{"formula": "HgCd3S4", "sg": "Cm", "xc": "HSE06@PBE", "calculated smallest direct gap [eV]": 1.494}
{"formula": "trigonal ordered W0.5Mo0.5S0.5Se1.5", "sg": "P3m1, #156", "case": "(0001) in-plane biaxial strain of +1%", "xc": "DFT-PBEsol", "calculated smallest direct gap [eV]": 1.374}
{"formula": "trigonal WGe2SiO8", "sg": "P3, #143", "xc": "DFT-PBEsol", "calculated smallest direct gap [eV]": 3.046}
{"formula": "trigonal BaMg2Bi2", "sg": "P-3m1, #164", "xc": "DFT (LDA)", "calculated smallest direct gap [eV]": 0.437}
{"formula": "tetragonal ordered KAgSe0.5Te0.5", "sg": "P4mm, #99", "case": "(001) in-plane biaxial strain of +2%", "xc": "DFT-PBE", "calculated smallest direct gap [eV]": 0.674}
{"formula": "rhombohedral ordered Cd0.5Zn0.5Te", "sg": "R3m, #160", "xc": "DFT-PBE", "calculated smallest direct gap [eV]": 0.616}
{"formula": "Ge4NH4I", "case": "sheet", "xc": "DFT-r2SCAN", "calculated smallest direct gap [eV]": 1.457}
{"formula": "As4P3Br3", "case": "sheet, -2.4% uniaxial strain along the shortest lattice vector", "xc": "HSE06@PBE", "calculated smallest direct gap [eV]": 1.779}
{"formula": "trigonal rubidium hexafluoroplatinate(IV) (Rb2PtF6)", "sg": "P-3m1, #164", "xc": "DFT-PBE", "calculated smallest direct gap [eV]": 2.612}
{"formula": "orthorhombic ordered Si0.5Ge0.5", "sg": "Pmma, #51", "xc": "GW (G₀W₀@PBE)", "calculated smallest direct gap [eV]": 1.061}
{"formula": "trigonal ordered WSe0.5Te1.5", "sg": "P3m1, #156", "xc": "rev-vdW-DF2", "calculated smallest direct gap [eV]": 0.764}
{"formula": "CdF2", "case": "sheet", "xc": "DFT-PBEsol", "calculated smallest direct gap [eV]": 3.819}
{"formula": "orthorhombic CuInClBr", "sg": "Amm2, #38", "xc": "optB88-vdW", "calculated smallest direct gap [eV]": 0.474}
{"formula": "Al4Te2SeS", "sg": "P3m1", "case": "+2% uniaxial strain along [1-100]", "xc": "DFT (LDA)", "calculated smallest direct gap [eV]": 1.113}
{"formula": "O2-lithium cobalt oxide", "case": "(0001) in-plane biaxial strain of -0.75%", "xc": "DFT-HSE06", "calculated smallest direct gap [eV]": 4.269}
{"formula": "monoclinic YSc4GaN6", "sg": "Cm, #8", "case": "in the YSc4InN6 lattice", "xc": "DFT-HSE06", "calculated smallest direct gap [eV]": 1.594}